Mo4Cr4CN7 (space group P3m1, #156) | GGA-PBE (remark: doubtful) | density of states within about 0.4 eV of the Fermi level 0.579 states/eV per atom
Zr2CN (space group P4mm, #99) | RPBE | density of states within about 0.4 eV of the Fermi level 0.260 states/eV per atom